Computed values

r2SCAN+rVV10 gives an unsupported 5-cation-layer (111) slab cleaved from ferroelectric o-HfO2 (Pca21) (polar axis c, in-plane lattice relaxed, with areas as cut, with 1 × (OH⁻ added on the positive face and H⁺ added on the negative face) per 45 Å² cell) (remark: not checked against measurements) a lower principal in-plane strain from the bulk's lattice (positive if tensile) of -2.57 %, a higher principal in-plane strain from the bulk's lattice (positive if tensile) of -0.27 % and an energy gained by relaxing the in-plane lattice of 20.8 meV per cation.

r2SCAN on HSE06 geometries gives N(O)–F(O) in monoclinic InGaZnO4 [P2/m, No. 10] (Ga and Zn ordered in rows, charge +1, spin 1/2, on the O site with 2 Ga and 2 Zn at a mean 2.03 Å and the O site with 3 In and 1 Zn at a mean 2.12 Å, about Cs symmetry, nucleus: N with 2 Ga at 1.92 Å and 1 Zn at 1.95 Å, part of the defect and with the most spin) a ¹⁴N NQCC of 4.26 MHz and a Voronoi spin population of the atom of 0.835 electrons.

HSE06 (relaxed in HSE06) gives the F dopant at the O site of amorphous In-Ga-O with cation ratio In:Ga = 1:1 (O site, pre-defect bonds 1.88/1.90 Å to Ga and 2.18 Å to In, E_F = E_C, vs. ½F2 and ½O2) (remark: a learned potential made the glass; not checked against measurements; one site in one model; may include the glass's own relaxation) an E_form, charge state +1 of -0.28 eV and an E_form, charge state -1 of 0.96 eV.

optB88-vdW//rev-vdW-DF2 predicts that CH2CHCH2 adlayer on the Ir(211) surface (lateral cell area: 1.09 nm²) has an E_form per adsorbate (mean, 0.9 nm⁻², reference states CH4(g), H2(g)) of 0.83 eV, an E_form per adsorbate (mean, 1.8 nm⁻², reference states CH4(g), H2(g)) of 0.88 eV, an E_form per adsorbate (mean, 2.7 nm⁻², reference states CH4(g), H2(g)) of 0.98 eV, an E_form per adsorbate (mean, 3.7 nm⁻², reference states CH4(g), H2(g)) of 1.30 eV, an E_form per adsorbate (mean, 4.6 nm⁻², reference states CH4(g), H2(g)) of 1.69 eV and an E_form per adsorbate (mean, 5.5 nm⁻², reference states CH4(g), H2(g)) of 2.00 eV.

a mean-field microkinetic model on optB88-vdW//rev-vdW-DF2 (worse than guessing on published processes) predicts that thermal atomic layer deposition of NiSi2 from Ni(CH2CHCH2)2 followed by SiH4 on the Si-terminated NiSi2(111) surface (doses: 10 Pa for 2 s then 100 Pa for 10 s, with 5 s purges) (remark: this model missed its lab check; growth from the precursor alone may be false; the model has no sink for the precursor's carbon, so any that stays limits growth; saturation is unsure, as dense layers rebuild the surface; self-limited growth, off the film's composition; may be a numerical spike; growth that counts as self-limited may still rise with the dose) has a net growth per cycle (GPC) of Ni at 300 °C of 8.3 atoms/nm² and a net growth per cycle (GPC) of Si at 300 °C of 1.1 atoms/nm².

r2SCAN+rVV10 with HSE06 band edges gives the Ar(i) defect in α-SnO (best-case growth conditions for incorporation, μ_Ar = 0 eV with the elemental standard state as zero) (remark: an unsure finite-size correction; a lower state may be missing; not converged with the cell's size; not checked against measurements) a defect formation energy at the valence band maximum (q = 0) of 4.48 eV and a defect formation enthalpy with the Fermi energy at midgap of 4.48 eV.

harmonic transition-state theory on RPBE//rev-vdW-DF2 gives the loss of one Br atom from adsorbed MoO2Br2 to the Mo(110) surface, leaving MoO2Br* and Br*, at a bromine precoverage of 3.6 atoms per nm² (lateral cell area: 1.12 nm²) (remark: the layer rearranges into a higher form than its reference, and a lower one may exist; it may split as it lands; the saddle has no imaginary mode on a rigid slab; may be too fast, as any rise to the separated fragments isn't counted) a log10 k_fwd (s⁻¹) at 200 °C of 10.4, a log10 k_fwd (s⁻¹) at 300 °C of 10.8 and a log10 k_fwd (s⁻¹) at 400 °C of 11.0.

r2SCAN molecular dynamics gives one impact of a neutral 35 eV Ar atom on rearranged form of amorphous SiO2 with F (incident along the normal, on a line that passes 0.56 Å from F 1.4 Å below the top and 0.92 Å from Si 2.3 Å below the top, slab at 0 K, depths below the host's highest atom, negative above it) (remark: the total energy wasn't well conserved; one trajectory, not a mean; a learned potential made the glass) a slab kinetic energy at 37.8 fs of 14.98 eV, a slab kinetic energy at 53.8 fs of 15.17 eV, a slab kinetic energy at 122.9 fs of 9.80 eV, a slab kinetic energy at 211.4 fs of 8.10 eV, a slab kinetic energy at 327.9 fs of 6.03 eV and a slab kinetic energy at 453.9 fs of 4.60 eV.

transition-state theory with Eckart tunneling on PW6B95-D3(BJ)//ωB97X-D3(BJ) predicts that the gas-phase protolysis Mo(N(CH3)2)4 + CH3OH → Mo(N(CH3)2)3(CH3O) + HN(CH3)2 (remark: the same calculation in ωB97M-V missed its lab check on rates) has a log10 k_HPL at 100 °C (k in cm³/molecule/s) of -17.0, a log10 k_HPL at 200 °C (k in cm³/molecule/s) of -16.5, a log10 k_HPL at 300 °C (k in cm³/molecule/s) of -16.0 and a log10 k_HPL at 400 °C (k in cm³/molecule/s) of -15.7.

rev-vdW-DF2 predicts that the reaction RuCl4* + AlCl3* → AlCl4* + RuCl3* on the Al-terminated RuAl(100) surface (remark: this method missed its lab check; close to its periodic image, so may depend on the cell's size) has an E_a relative to separately adsorbed reactants of 1.12 eV.

r2SCAN+rVV10 gives the reaction Cl(surface) + 1/2 F2(g) → F(surface) + 1/2 Cl2(g) on Si(111):Cl, one Cl on each top Si atom, after substituting F for 7.8 Cl per nm² (A = 1.15 nm² per surface cell) (remark: this method missed its lab check on metals) a ΔE_r averaged over coverage from 0 to this value of -2.02 eV.

r2SCAN ΔSCF predicts that interstitial H next to interstitial N in 4H-SiC [P63mc] (4H polytype, charge 0, on the C site with 4 Si at 1.88 to 1.90 Å, atom: C with 1 H at 1.09 Å, 1 N at 1.41 Å and 2 Si at 1.81 Å, 1.1 Å from the defect) (remark: such values missed their lab check) has a C 1s initial-state CLS vs. the equivalent site in defect-free bulk of 0.36 eV and a final-state term of the C 1s CLS (referenced to the equivalent site in the defect-free bulk) of 0.37 eV.